Calculations on monolayer InSe on TiN(110) with r2SCAN+rVV10 (remark: the sheet didn't stay whole) yield a work of adhesion W_adh for rigid separation of 2.22 J m-2, an interlayer spacing at the contact of 2.42 Å, a work function Φ of the contact of 3.07 eV and a vacuum-level shift ΔE_vac upon sheet adsorption of 1.72 eV.
With r2SCAN+rVV10 with HSE06 band edges, we obtain for tetragonal SnO2(110) with a cubic NiAl(110) overlayer, coincidence cell 2 (remark: this method failed a lab check: a barrier's change between two metals on one substrate) an n-type Schottky barrier of -0.261 eV and a p-type Schottky barrier of 3.11 eV.